compound, system, method, remark, "Zr 3d5/2 binding energy (referenced to the vacuum level of the adsorbate-free surface, calibrated to one measured line) [eV]"
"hydroxylated monoclinic ZrO2(-111), with 4.5 bridging OH per nm²", "surface Zr atom (bonded to 6 O; 1.3 Å below the adsorbate-free surface's top heavy atom) beside the adsorbed product of the step O-H* + (O)2Zr(NMe2)2* → (O)3Zr(NMe2)* + HNMe2 (earlier: Zr(NMe2)4 binds at O-H and loses NMe2 as HNMe2, then the grafted group loses NMe2 as HNMe2 to another O-H), coverage 0.75 per nm²", PBEsol ΔSCF on r2SCAN+rVV10 geometries, "its lab check passed, but had no case like this; its calibration, in a metal, may not carry over; the product may have lower forms; less sure, as electrons probably drifted into a level that the hole pulls down; less sure for a transition metal in a compound", 186.07